Calculated properties

orthorhombic Ge2N2O in Imm2, (110) surface plane, film thickness 11.8 Å / r2SCAN+rVV10 / EA 5.1 eV
tetragonal thorium ruthenium germanide ThRu2Ge2 in I4/mmm / PET-OMat-S (machine-learned potential) / formation energy -0.7 eV/atom